| crystal | symmetry | system | theory | remark | result | expt. |
|---|---|---|---|---|---|---|
| GeGaAsTe | P3m1 | - | PET-OMAD-S+D3(BJ) (machine-learned potential) | doubtful: it relaxed to a cell whose proportions differ from the given one's by over 8% | lowest q = 0 optical phonon frequency ν_opt (minus sign if imaginary) 47.10 cm-1 | - |
| boron nitride | P6̄m2 | ε_[11̄00] = -1.5%, uniaxial | HSE06+BSE | - | binding energy of the lowest Q = 0 exciton 0.683 eV; photon energy of the first optically allowed exciton resonance 5.150 eV; RI at 589 nm (incl. excitons) 2.175 | unstrained BN (cubic, F-43m): refractive index 2.12; unstrained BN (hexagonal, P63/mmc): exciton binding energy 130 meV, or 0.13 eV |
| Zn₃Y₆Al₂In | Immm | - | PET-OMat-S (machine-learned potential) | - | bulk modulus B0 60 GPa | - |
| gamma′-tetracobalt nitride | - | - | LAK | - | average volume per atom 10.8 Å³/atom | - |
| HgSn4SeTe4 | I4mm | - | PET-OMAD-S (machine-learned potential) | - | formation energy -0.27 eV/atom | - |
| Sc3GaN4 | Cmmm | -1.5% biaxial strain in the (010) plane | PET-OMAD-S (machine-learned potential) | without LO-TO splitting | highest optical phonon frequency at Γ 695 cm-1 | - |
| Y₃AlO | Pm3̄m | - | WC | - | lowest q = 0 optical phonon frequency ν_opt (minus sign if imaginary) 149.1 cm-1 | - |
| ordered Cd₀.₂₅Zn₀.₇₅S₀.₇₅Se₀.₂₅ | Pmm2 | - | PBEsol+D3(BJ)-ATM | - | orientationally averaged effective hole mass (harmonic average) 0.333 m₀; G_VRH 27.28 GPa; Hill-averaged Young's modulus 73.03 GPa; Poisson's ratio (Voigt–Reuss–Hill average) 0.338; longitudinal acoustic velocity (polycrystalline average) 4.804 km/s | - |
| BaSrPdAg | Amm2 | - | DFT (r2SCAN) | - | lattice parameter a 4.773 Å; unit-cell edge length b 4.440 Å; unit-cell parameter c 11.82 Å; crystallographic density Dx 5.826 g/cm3; average nearest-neighbor distance 3.086 Å; minimum first-shell distance around Sr 3.242 Å | - |
| SrBa3S4 | R-3m | - | WC | - | theoretical electronic band gap 2.12 eV | - |
| ordered ZrTaSi₀.₂₅Ge₀.₇₅ | Amm2 | - | MACE-MPA-0 (machine-learned potential) | without LO-TO splitting | highest optical phonon frequency at Γ 322 cm-1 | - |
| La₆MoS₁₂ | R3̄ | - | PET-OMAD-S (machine-learned potential) | without LO-TO splitting | highest optical phonon frequency at Γ 353 cm-1 | - |